r2SCAN+U+rVV10 run on tetragonal NiGeTeO6 (space group P42nm) finished: V/N = 10 Å^3/atom
r2SCAN+rVV10 run on Y4AlSe3 (space group Pm-3m) finished: V/N = 25 Å^3/atom